germanium diselenide in I-42d, point defect V_Ge⁰, supercell size: 24 atoms, chemical potential limit: Ge-rich / DFT-LDA / formation energy E_f 2.34 eV
ScNbC2 in R-3m, point defect O_i⁰, vs. pure elements, 28 atoms/cell / DFT-LDA (remark: doubtful: it includes the strain energy of another functional's geometry) / formation energy E_f -0.43 eV